We ran PBE on YInZn2Si2N6 (P1, No. 1) (remark: doubtful: it includes the strain energy of another functional's geometry) and found that its energy of mixing from YZnSiN3 and InZnSiN3 in the Cc structure is 2.633 meV/atom.